| crystal | symmetry | system | functional | remark | result |
|---|---|---|---|---|---|
| hafnium tantalum carbide (HfTa₅C₆) | P4/mmm | Cl on the C site (site 3 of 4), 1 of 24 replaced | r²SCAN | - | a-axis length 3.193 angstrom; lattice parameter c 13.56 angstrom; average bond length at the dopant site (6 nearest neighbors) 2.460 angstrom; lattice volume change on a per-atom basis 1.895 % |
| ordered Cd₀.₂Zn₀.₈S₀.₆Te₀.₄(0 1 0) surface | Imm2 | 8.1-Å-thick slab | PBEsol | - | CBM depth below vacuum 3.90 eV |
| yttrium aluminum nitride (Y₆Al₂N) | Fm3̄m | neutral vacant Al site, supercell size: 36 atoms | HISS | - | density of electronic states g(E) within roughly 0.4 eV on either side of the Fermi level 0.714 states/eV per atom |
| LaPtSiGe | Amm2 | - | PBEsol | - | density of electronic states g(E) within roughly 0.4 eV on either side of the Fermi level 0.364 states/eV per atom; mixing enthalpy with respect to Cmcm LaPtSi₂ and Cmcm LaPtGe₂ 9.844 meV per atom |
| Rh-Pt compound RhPt | I4₁/amd | (1 1 0) face, 5.4-Å-thick slab | PBEsol | - | work function φ 5.16 eV |
| In₇P₃AsSb₃ | Cm | neutral vacant In site (site 5 of 7), 42-site supercell, all Δμ = 0 relative to the elemental phases | PBEsol+D3(BJ) | doubtful: it includes the strain energy of another functional's geometry | energy of formation 1.73 eV |
| lanthanum gold germanide (LaAu₃Ge) | Cm | (0 1 0) face, 13.0-Å-thick slab | r²SCAN | - | work function φ 4.12 eV |
| BaCuZn2 | R-3m | (11-20) surface, 8.5 Å film | HSE06 | doubtful: it includes the strain energy of another functional's geometry | surface energy 0.67 J/m^2 |
| ordered NbAs₀.₅P₀.₅ | C2 | Hf on the Nb site (site 5 of 5), 1 of 16 replaced | MACE-MPA-0 (machine-learned potential) | - | substitution energy E_sub -0.43 eV |
| Ti-Co-Ni-Al compound TiCoNi₂Al₂ | Cmmm | (0 1 0) face, 6.2-Å-thick slab | r²SCAN | - | mean distance to the closest neighbouring atom 2.465 angstrom; extent of the slab's atomic coordinates along the surface normal 4.189 angstrom; minimum interatomic distance 2.433 angstrom |
| strontium ruthenium iron oxide (SrRuFeO₆) | P312 | - | r²SCAN+rVV10 | doubtful: the gap is so narrow that the bands may be inverted | hole eff. mass (directional harmonic avg.) 3.055 m_0 |
| V-Mo compound V₈Mo | I4/mmm | (1 0 1) face, 8.5-Å-thick slab | PET-MAD-S 1.6 (machine-learned potential) | - | surface energy 2.91 J/m^2 |
| Ni3C | P6322 | (11-20) surface, 9.0 Å film | r²SCAN | - | calculated VBM–CBM gap 0.00 eV |
| Na₃WO₃F₃ | R3 | - | PBEsol | doubtful | hole eff. mass (directional harmonic avg.) 9.160 m_0 |
| Cr₈B₃C | C2 | - | PBEsol+DMFT | - | calculated VBM–CBM gap 0.00 eV |
| SrCrF6 | R-3m | (11-20) surface, 3.6 Å film | r²SCAN | - | mean distance to the closest neighbouring atom 1.914 angstrom; extent of the slab's atomic coordinates along the surface normal 2.500 angstrom; minimum interatomic distance 1.817 angstrom |